Simulation summary

[r2SCAN] TaW (Cmmm), (110) surface, ending in W over Ta: workfunction = 4.29 eV
[r2SCAN] tetragonal PdMgLaGe₂ (I4̄m2), (001) facet, terminated by half a plane of La over Ge: workfunction = 2.58 eV
[r2SCAN] Ni3S2 (R32), (01-12) surface, ending in half a plane of S over Ni: workfunction = 5.02 eV
[r2SCAN] tetragonal RuLaGe₃ (I4mm), (001) facet, terminated by Ge over La: workfunction = 4.40 eV
[r2SCAN] Bi2Ir2O7 (Fd-3m), (100) surface, ending in half a plane of Bi2Ir2 over O: workfunction = 4.75 eV
[r2SCAN] L12 Ir₃Sc (Pm3̄m), (111) facet, terminated by Ir3Sc over Ir3Sc: workfunction = 4.50 eV
[r2SCAN] Mn2Ge (P63/mmc), (0001) surface, ending in MnGe over Mn: workfunction = 4.28 eV
[r2SCAN] skutterudite IrAs₃, (310) facet, terminated by As over 2 Ir: workfunction = 4.88 eV